Computed values

At the r2SCAN level, FeNi6Pt12 in R-3 shows a magnetic polarization J of 0.54 T and a spin polarization at the Fermi level of -35 %.

According to r2SCAN, SrCaZnIn in F-43m has an average Bader charge of Sr of 1.25 e, an average Bader charge of Ca of 1.32 e, an average Bader charge of Zn of -1.00 e and an average Bader charge of In of -1.58 e.